First-principles data

When Rb2YNpSe4 in P2/m is calculated with r²SCAN+rVV10, the electron mass parallel to the b-axis is 0.36 m_e, the electron effective mass in a direction tilted 7 degrees from the a axis is 0.55 m_e and the electron effective mass me* at 7° from the (001) normal is 0.74 m_e.
We ran DFT-HSE06 on MgIn₂B₂O₆ in P1̄ and found that its calculated minimum direct band gap is 4.13 eV and its bandgap calculated with spin–orbit coupling (SOC) is 3.46 eV.
We ran DFT-r2SCAN on PdHfGe in P6̄2m and found that its density of states at the Fermi level is 0.24 per eV per atom.
We ran r²SCAN shifted to the HSE06 gap on BaSrS₂O₈ in P3̄m1 and found that its long-wavelength limit of the optical refractive index n∞ is 1.55, its electronic contribution to the dielectric constant is 2.41, its RI at 589 nm is 1.56, its long-wavelength birefringence is 0.020, its birefringence (λ = 589 nm) is 0.021 and its Abbe's number is 77.
When Pd₉Ge₂Bi in P4/mmm is calculated with DFT-r2SCAN, the density of states at the Fermi level is 0.25 per eV per atom.
When NiSiSe₃ in C2/m is calculated with r²SCAN+rVV10 shifted to the HSE06 gap, the calculated energy difference ΔE (absorption onset minus band gap) is 0.49 eV, the photon energy hν at the 10 per micron onset of direct absorption is 3.13 eV, the direct contribution to the absorption coefficient at 589 nm is 0.00 per μm and the maximum theoretical PV efficiency for a 0.5-micrometer-thick absorber (direct absorption only) is 9.8 %.
We ran DFT-r2SCAN on ZrRh₃Ba₄O₁₂ in R3̄m and found that its bulk modulus B0 is 130 GPa.
When La3Mg2Au2Si4 in Immm is calculated with DFT-r2SCAN, the unscreened free-carrier plasma energy ħω_p is 2.51 eV, the minimum principal-axis bare plasma energy ħω_p,min is 2.07 eV, the lowest plasmon energy ħω_pl is 13.50 eV, the absorptance averaged over the solar spectrum in the opaque limit is 50 %, the daylight transmittance of a 10 nm film is 22 % and the bandwidth of hyperbolic dispersion is 0.00 eV.